Computed values

bare CoSi2(111), ending in a Si-Co-Si trilayer, ordered monolayer of the amine C12H27N (R-NH2 → RNH2*, R = dodecyl), packing density 3.28 molecules/nm², 2 per supercell
functional: optB88-vdW on rev-vdW-DF2 geometries
remark: not checked against measurements
reaction energy per molecule (from the uncoated surface and the gas, negative if favourable): -2.10 eV

orthorhombic hafnium disilicide (HfSi2) (space group #63), freestanding [100]-oriented nanowire, 1.48 nm in diameter,, 39 atoms per unit cell, composition Hf13Si26, T = 300 K, transport along the wire axis
functional: r2SCAN
remark: not checked against measurements; partly reconstructed from the ideal cut; very sensitive to the Fermi level
ballistic conductance: 3.61 G₀
ballistic conductance per cross-sectional area: 0.162 ×10¹⁵ S/m²
ratio to the bulk's ballistic conductance per area: 0.445
ratio to the bulk's conductivity (at the same constant relaxation time): 0.175

the reaction SiHF3* → SiF3* + H* on Pt(111)
functional: rev-vdW-DF2
remark: not checked against measurements
reaction energy (each species adsorbed separately): -1.49 eV

wurtzite Al0.67Sc0.33N(0001) film sandwiched between two W(110) electrodes under short-circuit boundary conditions, 8 cation planes thick, ordered alloy with zigzag chains of the rarer cation, bcc W strained to fit the film, abrupt single-domain model, with 2/3 N added for each outermost cation at its top interface, polarized away from the top interface, at the interface that the polarization points toward
functional: r2SCAN+rVV10
remark: not checked against measurements; an electrode reconstructed
areal density of contacts from the film's N to the electrode's W: 1.2 per nm²
shortest length of contacts from the film's N to the electrode's W: 2.67 Å
mean length of contacts from the film's N to the electrode's W: 2.67 Å
areal density of contacts from the film's Al to the electrode's W: 19.3 per nm²
shortest length of contacts from the film's Al to the electrode's W: 2.74 Å
mean length of contacts from the film's Al to the electrode's W: 3.03 Å

non-crystalline Ga-Zn oxide of metal composition Ga:Zn = 5:1, O atom (neighbours Ga at 1.91 Å (which has 5 O), Zn at 1.92 Å (5 O), Ga at 2.07 Å (5 O), Zn at 2.13 Å (5 O); 3.68 Å from the defect) at an O vacancy (charge 0; the missing O was bonded to 3 Ga; nearest metals Ga at 1.6 Å, Ga at 1.7 Å, Ga at 2.1 Å, Zn at 2.8 Å and Ga at 3.0 Å)
functional: LAK ΔSCF on r2SCAN geometries
remark: not checked against measurements; a learned potential made the glass
core-level O 1s binding-energy shift (relative to its element's mean in the defect-free film): -1.23 eV

MoO2Br2 adsorbed on Si-terminated tetragonal MoSi2(112) precovered with 4.0 N(CH3)2 per nm², 1.24 nm² cell
functional: optB88-vdW//rev-vdW-DF2
remark: the same calculation in rev-vdW-DF2 missed its lab check on clean surfaces; the surface itself rearranges
adsorption energy (negative if bound): -2.71 eV

Br-substituted H/4H-SiC(0001) (one H atop each outermost Si, 6.1 H per nm² replaced), reaction H(surface) + HBr(g) → Br(surface) + H2(g), 0.98 nm² surface cell
functional: RPA@PBEsol//r2SCAN+rVV10
remark: r2SCAN+rVV10 missed its lab check on metals; on the hexagonally stacked one of this polytype's two terraces
mean reaction energy (from zero up to this coverage): -0.72 eV

amorphous SiOCN network in which 11% of the atoms are hydrogen (simulation cell Si40O40N18C10H14), reaction Si-O + CH3OH → Si-OCH3 + H-O of one molecule with one Si-O bond, at the TS for a typical Si–O bond with length 1.64 Å and Si–O–Si angle 120°, attacked Si having 2 O and 2 C neighbors, leaving O having 2 Si
functional: r2SCAN+rVV10
remark: the glass is a bond-switching model; other bonds change too; the attacked bond doesn't fully break
Bader charge of the attacked Si: 2.95 e
Bader charge of the leaving O: -1.55 e
Bader charge of the molecule's O: -1.36 e
Bader charge of the transferred H: 0.68 e

BBr2 adsorbed on Mo(111)
functional: rev-vdW-DF2
remark: this method missed its lab check; some starts fell apart, so it may be short-lived
formation energy (against HBr(g), BH3(g) and H2(g)): -3.49 eV

monoclinic hafnium(IV) oxide (space group #14), Ta–La defect pair (Ta(Hf)–La(Hf)), charge +1, spin 1/2, about C1 symmetry, nucleus: Hf with 7 O at 2.02 to 2.23 Å, 3.12 Å from the atom with the most spin
functional: DD-PBE0 on HSE06 geometries
remark: the isotropic part lacks core polarization
isotropic ¹⁷⁷Hf hyperfine coupling a: -7.49 MHz
axial ¹⁷⁷Hf hyperfine coupling b (A∥ = a + 2b): -0.35 MHz

α-quartz SiO2(0001) with a geminal silanol density of 9.7 nm⁻², C atom (in C12H33N4Zr; bonded to 3 H and C; C-C 1.52 Å; one of 3 alike) of reacted Zr(NEtMe)4 (turned into C12H33N4Zr (with H from the slab, on O)), adsorption density 0.70 nm⁻²
functional: PBEsol ΔSCF on r2SCAN+rVV10 geometries
remark: not checked against measurements; other products may be lower
core-level C 1s binding-energy shift (relative to C bonded to 3 H and C in gaseous Zr(NEtMe)4): -0.08 eV

hexagonal dipalladium silicide (Pd2Si) (space group #189), Ta replacing Si (Ta(Si)), lowest of the nonequivalent sites, elemental-reference or zero-vacancy-energy bounds for the rich limits, equilibrium with other compounds disregarded
functional: r2SCAN
remark: not checked against measurements
solution energy (Pd-rich, Ta from bulk Ta): -0.28 eV
solution energy (Si-rich, Ta from bulk Ta): 1.80 eV

bare anatase TiO2(101), surface Ti atom (bonded to 6 O, and to O of the adsorbate; 1.4 Å below the adsorbate-free surface's top heavy atom) beside adsorbed atomic O, coverage 0.86 per nm²
functional: r2SCAN+rVV10
shortest bond length Ti-O: 1.94 Å
longest bond length Ti-O: 2.08 Å
bond length Ti-O (to the adsorbate): 2.02 Å

clean Ti(0001), reaction WCl5 → WCl4* + Cl* (dissociative adsorption), 1.19 nm² surface cell
functional: RPBE//r2SCAN+rVV10
remark: not checked against measurements; its electronic state is in doubt; may bind too weakly, as it quenches the slab's magnetism in r2SCAN+rVV10; r2SCAN+rVV10's magnetism here may be an artefact
adsorption energy before reaction (negative if bound): -5.72 eV

amorphous In-Ga oxide (In:Ga = 1:5), Ga atom (with a share of the trapped electrons; neighbours O at 1.90, 1.96 and 1.96 Å; nearest metal Ga at 2.48 Å; 2.41 Å from the defect) at interstitial H (charge -1; as a hydroxyl; nearest metals Ga at 2.4 Å, Ga at 2.5 Å, In at 2.6 Å, Ga at 3.0 Å and Ga at 3.1 Å)
functional: r2SCAN
remark: not checked against measurements; a learned potential made the glass; metals trap two of the electrons, and in HSE06 such forms are almost never as stable as charge +1; without the cell's charged background, about 0.2 eV higher per unit of positive charge; with the core hole its sign may differ
initial-state Ga 1s binding-energy shift (relative to its element's mean in the defect-free film): 0.05 eV
initial-state Ga 1s binding-energy shift (relative to the same atom without the defect): -0.10 eV

thermal atomic layer deposition of NiSi on the Ni/Si-terminated NiSi(111) surface with sequential pulses of cyclopentadienylnickel nitrosyl and SiH2I2, doses: 10 Pa for 2 s then 100 Pa for 10 s, with 5 s purges
functional: a mean-field microkinetic model on r2SCAN+rVV10//rev-vdW-DF2 (worse than guessing on published processes)
remark: this model missed its lab check; the model has no sink for the precursor's carbon, so any that stays limits growth; some by-products' volatility is assumed; saturation is unsure, as dense layers rebuild the surface; no growth of NiSi, with solid Si3N4 favoured; that may be false, as this functional puts deposition too far uphill; not yet steady
net Si growth per cycle (100 °C): 0.00 atoms/nm²